## amorphous InGaZnO4 with a low mass density of 4.75 g cm⁻³, O atom (neighbours Zn at 1.98 Å (which has 4 O), Zn at 1.98 Å (4 O), In at 2.05 Å (4 O); 2.66 Å from the defect) at interstitial H (charge -1; as H on metal; nearest metals Ga at 1.6 Å, In at 2.3 Å, Zn at 2.7 Å, Ga at 3.0 Å and Ga at 3.0 Å)
HSE06 on r2SCAN geometries results
remark: such values missed their lab check; a learned potential made the glass; usually not the lowest form at this charge; includes a lasting rearrangement of the glass
quadrupole coupling C_Q of ¹⁷O: 4.11 MHz
field-gradient asymmetry η: 0.61

## amorphous indium gallium zinc oxide with an atomic ratio of In:Ga:Zn = 5:1:6, O atom (bonded to 2 In and 2 Zn at 1.93 to 2.25 Å), quenched structure 1, no defects
r²SCAN results
remark: such values missed their lab check; a learned potential made the glass
quadrupole coupling C_Q of ¹⁷O: 2.18 MHz
field-gradient asymmetry η: 0.36

## non-crystalline In-Ga oxide of metal composition In:Ga = 2:1, O atom (neighbours Ga at 1.93 Å (which has 5 O), In at 2.11 Å (6 O), In at 2.18 Å (5 O); 1.87 Å from the defect) at an O vacancy (charge +2; the missing O was bonded to 3 In and 1 Ga; nearest metals Ga at 2.1 Å, In at 2.2 Å, In at 2.6 Å, In at 2.6 Å and Ga at 3.3 Å)
LAK on r2SCAN geometries results
remark: such values missed their lab check; a learned potential made the glass
quadrupole coupling C_Q of ¹⁷O: 2.37 MHz
field-gradient asymmetry η: 0.41

## amorphous indium gallium zinc oxide with an atomic ratio of In:Ga:Zn = 2:1:2, O atom (bonded to 2 In, 1 Ga and 1 Zn; to 1 In, 1 Ga and 1 Zn without the defect; 3.25 Å from the defect) at interstitial H (charge +1; as a hydroxyl; nearest metals Ga at 2.3 Å, Ga at 2.3 Å, Zn at 2.7 Å, In at 2.8 Å and Zn at 3.0 Å)
LAK on r2SCAN geometries results
remark: such values missed their lab check; a learned potential made the glass
quadrupole coupling C_Q of ¹⁷O: 2.65 MHz

## amorphous indium gallium zinc oxide with an atomic ratio of In:Ga:Zn = 4:2:3, O atom (bonded to 2 Ga and 1 Zn; 3.70 Å from the defect) at interstitial H (charge -1; as a hydroxyl; nearest metals Zn at 2.3 Å, Ga at 2.5 Å, Zn at 2.6 Å, In at 2.8 Å and Zn at 2.9 Å)
LAK on r2SCAN geometries results
remark: such values missed their lab check; a learned potential made the glass; it may ionize in a larger cell; metals trap two of the electrons, and in HSE06 such forms are almost never as stable as charge +1; includes a lasting rearrangement of the glass
quadrupole coupling C_Q of ¹⁷O: 4.70 MHz

## amorphous indium gallium zinc oxide with an atomic ratio of In:Ga:Zn = 1:1:2, O atom (bonded to 1 In and 3 Zn at 1.91 to 2.13 Å), quenched structure 5, no defects
HSE06 on r2SCAN geometries results
remark: such values missed their lab check; a learned potential made the glass
quadrupole coupling C_Q of ¹⁷O: -2.27 MHz

## amorphous indium gallium zinc oxide with an atomic ratio of In:Ga:Zn = 4:1:1, O atom (bonded to 2 In and 1 Ga; 3.73 Å from the defect) at interstitial H (charge -1; as a hydroxyl; nearest metals Ga at 2.4 Å, In at 2.6 Å, In at 2.7 Å, In at 2.8 Å and In at 3.2 Å)
HSE06 on r2SCAN geometries results
remark: such values missed their lab check; a learned potential made the glass; metals trap two of the electrons, and in HSE06 such forms are almost never as stable as charge +1; includes a lasting rearrangement of the glass
quadrupole coupling C_Q of ¹⁷O: 6.04 MHz

## non-crystalline In-Ga oxide of metal composition In:Ga = 1:1, O atom (bonded to 1 In and 2 Ga; 3.63 Å from the defect) at interstitial H (charge -1; as a hydroxyl; nearest metals In at 2.7 Å, In at 2.7 Å, Ga at 2.9 Å, In at 3.0 Å and In at 3.0 Å)
HSE06 on r2SCAN geometries results
remark: such values missed their lab check; a learned potential made the glass; metals trap two of the electrons, and in HSE06 such forms are almost never as stable as charge +1
quadrupole coupling C_Q of ¹⁷O: 6.03 MHz

## non-crystalline Ga-Zn oxide of metal composition Ga:Zn = 1:5, O atom (bonded to 1 Ga and 2 Zn; 3.83 Å from the defect) at an O vacancy holding two H (charge +2; as one H on metal and a hydroxyl; the missing O was bonded to 2 Ga and 1 Zn; nearest metals Ga at 1.4 Å, Zn at 1.9 Å, Ga at 2.3 Å, Zn at 3.6 Å and Zn at 3.6 Å)
LAK on r2SCAN geometries results
remark: such values missed their lab check; a learned potential made the glass; includes a lasting rearrangement of the glass
quadrupole coupling C_Q of ¹⁷O: 4.77 MHz

## amorphous indium gallium zinc oxide with an atomic ratio of In:Ga:Zn = 1:3:2, O atom (bonded to 1 In and 2 Ga; 2.56 Å from the defect) at interstitial H (charge -1; as H on metal; nearest metals In at 1.8 Å, Zn at 2.2 Å, Zn at 2.9 Å, Zn at 2.9 Å and Ga at 3.1 Å)
r²SCAN results
remark: such values missed their lab check; a learned potential made the glass; usually not the lowest form at this charge; includes a lasting rearrangement of the glass
quadrupole coupling C_Q of ¹⁷O: 4.64 MHz
field-gradient asymmetry η: 0.49

## amorphous In-Zn oxide (In:Zn = 1:5), O atom (bonded to 1 In and 3 Zn; 3.91 Å from the defect) at interstitial H (charge +1; as a hydroxyl; nearest metals Zn at 2.4 Å, Zn at 2.4 Å, Zn at 2.4 Å, Zn at 2.5 Å and Zn at 2.5 Å)
HSE06 on r2SCAN geometries results
remark: such values missed their lab check; a learned potential made the glass
quadrupole coupling C_Q of ¹⁷O: 2.47 MHz

## amorphous indium gallium zinc oxide with an atomic ratio of In:Ga:Zn = 1:3:6, O atom (bonded to 2 In, 1 Ga and 1 Zn; 3.75 Å from the defect) at interstitial H (charge +1; as a hydroxyl; nearest metals Ga at 2.4 Å, In at 2.6 Å, In at 2.6 Å, Zn at 2.7 Å and Zn at 2.9 Å)
HSE06 on r2SCAN geometries results
remark: such values missed their lab check; a learned potential made the glass
quadrupole coupling C_Q of ¹⁷O: 5.62 MHz